Computed values

Compound & Symmetry & System & Theory & ΔE$_f$ [eV] \\
\hline
tetragonal Co2 Pd1 Sc3 & P4/mmm, tetragonal & neutral Co on the Pd site, 24 atoms per supercell, pure elements as reference & r2SCAN+rVV10 & 1.5 \\